Compound & Symmetry & Case & Functional & Formation energy [eV/atom] \\
\hline
CaGaGe & P63/mmc & - & r²SCAN+rVV10 & -0.63 \\
AuAsI & P-1, triclinic & - & r²SCAN+rVV10 & -0.06 \\
Ti4BN3 & C2/m, monoclinic & - & r2SCAN meta-GGA & -1.61 \\
Sr2CoNbO6 & Fm-3m & - & HSE06 hybrid DFT & -2.61 \\
NiHfAs & Pnma, orthorhombic & - & r2SCAN meta-GGA & -0.84 \\
ZnAgZr & P63/mmc, hexagonal & - & r2SCAN meta-GGA & -0.19 \\
Cs2TeO4 & Pnma, orthorhombic & - & HSE06+D3 & -1.48 \\
Cu2ZrP2 & P-3m1, trigonal & - & DFT (PBEsol) & -0.73 \\
PtTl & P6/mmm & - & r²SCAN+rVV10 & -0.15 \\
OsCd8Hg3Se12 & P1, triclinic & nonmagnetic calculation & r²SCAN+rVV10 & -0.41 \\
CeCrSbO6 & P-31c & - & r²SCAN+U & -2.56 \\
HfOS & P213 & - & r²SCAN+D4 & -2.85 \\